orthorhombic In4Pd3RhSr2 (C222), point defect Cd_In (site 2 of 3), 1 out of 12 by DFT-HSE06 → energy of substitution 0.38 eV
triclinic K2HZnSbS4 (P-1), point defect Sr_K (9-fold site), 1 out of 8 by DFT-PBEsol → energy of substitution -0.48 eV